Simulation summary

## CaHfO3 perovskite, (001) film at -3% biaxial strain, space group P21/m
PBEsol results
remark: not checked against measurements
strain energy with respect to the stress-free structure: 124.4 meV per formula unit
average in-plane stress (tensile positive): -10.9 GPa

## Si–C bond cleavage in SiF3-CH2SiH3 (SiC or SiCO cluster model) via acid hydrolysis with H3O⁺ in water, 3 further explicit waters, etchant at 1 mol/L, associative path
DLPNO-CCSD(T)/CBS//B3LYP-D4 plus ωB97M-V/SMD solvation results
remark: this method missed its lab check; probably too high, as the hydronium must stay beside the bond
Gibbs free energy barrier at 25 °C (largest rise from the reactants or any preceding minimum): 196.1 kJ mol⁻¹
decadic logarithm of the Eyring–Polanyi rate per bond in s⁻¹ at 25 °C with etchant at 1 mol dm⁻³: -21.6

## isolated P⁰–Hg⁰ atom pair, lowest electronic state found, relative to the separate atoms
scalar-relativistic ωB97M-V results
remark: not checked against measurements
energy relative to the separated atoms at R = 2 Å: 1.419 eV
energy relative to the separated atoms at R = 2.2 Å: 0.572 eV
energy relative to the separated atoms at R = 2.4 Å: 0.102 eV
energy relative to the separated atoms at R = 2.6 Å: -0.042 eV

## an antiparallel bilayer of HfSe2 on ZrSe2 sliding from AbC AcB to AbC BaC stacking, sites lettered from the bottom, anions in capitals, strained to a common lattice
optB86b-vdW results
remark: not checked against measurements; sensitive to the choice of valence shells
interlayer binding energy (in AbC AcB stacking): 21.44 meV/Å²
sliding barrier (out of AbC AcB stacking): 14.40 meV per unit cell
sliding barrier per area (out of AbC AcB stacking): 1.186 meV/Å²
sliding barrier (out of AbC BaC stacking): 11.69 meV per unit cell
peak interlayer shear stress (out of AbC AcB stacking): 268 MPa